Simulation summary

- Pt₂HfS₆ (R3̄, rhombohedral), 2D sheet, thickness of 3 layers: vdW-DF3-opt1 theoretical bandgap energy 1.2 eV
- Hf5Si4 (P63/mcm): SevenNet-0 (machine-learned potential) elastic stiffness constant C44 45.51 GPa, Poisson's ratio (Voigt–Reuss–Hill average) 0.325
- CuAgF₆ (R3̄, rhombohedral): DFT-PBEsol bulk modulus K 25 GPa
- V3Mo4 (I4/mmm), (100) surface, 4.6 Å film: DFT-r2SCAN density of states N(E) averaged over approximately EF ± 0.2 eV 1.069 states/eV per atom
- Al₅GaFe₄ (110) surface (P4/mmm, tetragonal), 8.2 Å thick film: DFT-HSE06 (remark: doubtful) work function φ 4.3 eV
- AlAuTi (I4mm, tetragonal): r2SCAN-L (remark: doubtful: it includes the strain energy of another functional's geometry) formation energy per atom -0.4 eV atom⁻¹
- Ga₂S₂Te (I4₁md, tetragonal), antimony replacing tellurium, 1 out of 8: r2SCAN+D3(BJ) substitution energy 1.3 eV
- Ta₂Zr (Fd3̄m, cubic), neutral antisite zirconium on the tantalum sublattice, cell size N_atoms = 24: DFT-r2SCAN average nearest-neighbor outward relaxation at the defect site 0.077 angstrom, greatest distance moved by any host atom 0.094 angstrom
- Hg₂Zn₂S₃Se (Pm, monoclinic): SevenNet-l3i5 (machine-learned potential) bulk modulus K 54 GPa
- Ni₂Co₂Fe₃Mn₃ (P4mm, tetragonal), copper replacing nickel (site 1 of 2), 25% Cu-doped: DFT-r2SCAN density of states N(E) averaged over approximately EF ± 0.4 eV 0.852 states/eV per atom, degree of spin polarisation around EF -16.88 %, net spin magnetic moment per cell 43.69 Bohr magnetons, maximum site-projected spin moment 3.301 Bohr magnetons
- InAg₃Ba, film, in (100) orientation,, thickness ≈ 8 Å: DFT-PBEsol lattice constant a 4.998 angstrom, b-axis length 10.08 angstrom, mean nearest-neighbour distance 2.841 angstrom, vertical distance between the top and bottom atoms 5.352 angstrom
- Pt₃Se₄Te₂ (Cm, monoclinic): MACE-MPA-0 (machine-learned potential) (remark: doubtful: it includes the strain energy of another functional's geometry) formation energy per atom -0.4 eV atom⁻¹
- AlCu₃ (101̄0) surface (P6₃/mmc, hexagonal), 8.9 Å thick film: HSE12s (remark: doubtful: it includes the strain energy of another functional's geometry) γ_surf 1.3 J m⁻²
- Fe₄VTi₃ (110) surface (P4/mmm, tetragonal), 10.2 Å thick film: MACE-MPA-0 (machine-learned potential) γ_surf 2.4 J m⁻²
- La6RuNi4Al3Sn (P-6m2), neutral Ru-on-Al antisite, 30-atom cell: vdW-DF-cx (remark: doubtful: the average over energy may be far from the value at the Fermi level itself, and can even change the other way) density of states N(E) averaged over approximately EF ± 0.4 eV 0.865 states/eV per atom
- GaSc₅Y₂N₈ (C222, orthorhombic), neutral interstitial nitrogen, cell size N_atoms = 32: HISS (remark: doubtful: the result may have an error that comes from the set-up or the analysis) maximum site-projected spin moment 0.270 Bohr magnetons
- AlCu₂Zr₅ (C2/m, monoclinic), silicon replacing aluminum, 1 out of 4: DFT-r2SCAN density of states N(E) averaged over approximately EF ± 0.4 eV 0.808 states/eV per atom
- Pb₃La₅S (P6₃/mcm, hexagonal), neutral interstitial sulfur, 36-atom supercell, elemental reference states: DFT-PBEsol (remark: doubtful: a reported test of magnetic order or of stability may not show what is said of it) defect formation enthalpy ΔHf -2.0 eV
- MoW₂Ta (Pmmm, orthorhombic): DFT-PBEsol density of states N(E) averaged over approximately EF ± 0.4 eV 0.453 states/eV per atom
- Ag4Al (I4/m), (110) surface, 9.0 Å film: DFT-r2SCAN theoretical bandgap energy 0.0 eV
- NiCu5 (C2/m), (100) surface, 11.3 Å film: DFT-PBEsol γ_surf 1.9 J m⁻²
- AgKF₂ (Pmma, orthorhombic): DFT-HSE06 atomic volume 17 Å3/atom
- Mo₂Ta₃ (I4/mmm, tetragonal): EAM (force field) shear modulus (VRH average) 82.03 GPa, Young's modulus (Voigt–Reuss–Hill average) 217.8 GPa, elastic stiffness constant C11 293.4 GPa, elastic stiffness constant C12 168.7 GPa, elastic stiffness constant C13 166.5 GPa, elastic stiffness constant C33 305.6 GPa
- RhNbZr₂ (110) surface (P4/mmm, tetragonal), 7.0 Å thick film: DFT-HSE06 (remark: doubtful: it includes the strain energy of another functional's geometry) γ_surf 2.1 J m⁻²